Relaxed structures from a DFT study of GaAlAs2 (P-4m2) with C on 3.12% of the Al sites (3.4×10²⁰ cm⁻³); ordered alloy, periodic array of neutral dopants, at the undoped r2SCAN lattice

They can include metastable forms, forms that only their symmetry keeps from distorting, and reference structures, such as a clean host or a free molecule. Many lattices were held, and may come from another functional.

A doped cell (31 Al, 64 As, 1 C and 32 Ga atoms), relaxed in r2SCAN on the undoped crystal's lattice:
128
Lattice="8.0284 8.0284 11.3381 8.0284 -8.0284 -11.3381 -8.0284 8.0284 -11.3381" pbc="T T T"
Al -1.93 2.007 -19.83
As 2.007 0.236 -18.593
Ga 0.03 0.049 -17.065
Ga 0.03 3.966 -17.065
Ga 4.008 -4.006 -17.006
As 4 -1.979 -15.613
As 0.003 2.007 -15.585
As 4.012 2.007 -15.585
Al 6.02 -6.021 -14.165
Al 2.007 -2.008 -14.18
Al 6.016 -2.012 -14.173
Al -2.007 2.007 -14.174
Al 2.007 2.007 -14.171
As 2.007 -0.002 -12.763
As 6.021 -0.001 -12.762
As -2.007 4.016 -12.762
As 2.007 4.017 -12.763
As 6.021 4.016 -12.762
As 6.049 -4.028 -12.733
Ga 4.022 -4.02 -11.339
Ga 0.001 -0.001 -11.339
Ga 4.013 -0.001 -11.339
Ga -4.014 4.014 -11.338
Ga 0.001 4.015 -11.339
Ga 4.013 4.015 -11.339
Ga -7.98 8.059 -11.281
Ga -4.063 8.059 -11.281
As 4.014 -2.009 -9.917
As 8.028 -2.006 -9.912
As 0 2.007 -9.917
As 4.014 2.007 -9.917
As 8.029 2.007 -9.913
As -4.014 6.021 -9.912
As 0 6.023 -9.917
As 4.014 6.023 -9.917
As 8.028 6.021 -9.912
As 8.265 -6.021 -9.753
Al 2.007 -2.006 -8.505
Al 6.02 -2.006 -8.504
Al -2.006 2.007 -8.502
Al 2.007 2.007 -8.504
Al 6.02 2.007 -8.502
Al 10.035 2.007 -8.498
Al -2.006 6.02 -8.504
Al 2.007 6.02 -8.505
Al 6.02 6.02 -8.504
Al -6.021 6.099 -8.515
Al -2.084 10.035 -8.492
As 10.036 -4.25 -7.254
As 6.021 -4.014 -7.095
As 2.007 0 -7.09
As 6.023 0 -7.09
As 10.035 -0.041 -7.1
As -2.009 4.014 -7.09
As 2.007 4.014 -7.09
As 6.023 4.014 -7.09
As 10.035 4.056 -7.1
As -2.006 8.028 -7.095
As 2.007 8.029 -7.094
As 6.021 8.028 -7.095
Ga 4.014 -4.014 -5.669
Ga -0.001 0.001 -5.669
Ga 4.015 0.001 -5.669
Ga 8.034 -0.008 -5.668
Ga 12.037 -0.008 -5.668
Ga -0.001 4.013 -5.669
Ga 4.015 4.013 -5.669
Ga 8.034 4.022 -5.668
Ga 0 8.028 -5.669
Ga 4.014 8.028 -5.669
Ga -4.045 8.077 -5.727
Ga -4.045 11.994 -5.727
As 8.042 -2.035 -4.274
As 12.029 -2.035 -4.274
As 8.042 6.049 -4.274
As 4.016 -2.007 -4.245
As -0.002 2.007 -4.244
As 4.017 2.007 -4.244
As 8.029 2.007 -4.249
As 12.042 2.007 -4.249
As -0.001 6.021 -4.245
As 4.016 6.021 -4.245
As 0 10.035 -4.247
As 4.014 10.036 -4.247
Al 2.007 -2.007 -2.833
Al 6.026 -2.002 -2.835
Al 10.035 -2.006 -2.842
Al 14.045 -2.002 -2.835
Al 2.007 2.007 -2.836
Al 6.022 2.007 -2.827
Al 10.035 2.007 -2.835
Al 2.007 6.021 -2.833
Al 6.026 6.016 -2.835
Al -2.007 10.036 -2.836
Al 2.007 10.035 -2.835
As 2.007 0.003 -1.422
As 5.994 0.014 -1.395
As 10.035 0.001 -1.42
As 14.077 0.014 -1.395
As 2.007 4.012 -1.422
As 5.994 4 -1.395
As 10.036 4.013 -1.42
As 2.007 8.029 -1.422
As 6.022 8.027 -1.424
As 2.007 12.042 -1.422
Ga 8.02 0.006 -0.001
Ga 12.051 0.006 -0.001
Ga 8.02 4.008 -0.001
Ga 0 8.028 0
Ga 4.014 8.028 0
Ga 0 12.043 0
Ga 0.049 3.984 0.058
Ga 3.966 3.984 0.058
As 7.987 2.007 1.431
As 12.084 2.007 1.431
As 4.014 6.022 1.426
As 8.028 6.019 1.421
As 4.014 10.035 1.425
As 3.778 2.007 1.585
C 2.007 2.007 2.835
Al 10.035 2.007 2.829
Al 2.007 5.944 2.823
Al 6.023 6.023 2.835
As 6.022 4.014 4.243
As 10.035 4.014 4.244
As 6.019 8.028 4.248
Ga 8.028 4.014 5.669
As 8.027 6.022 7.093
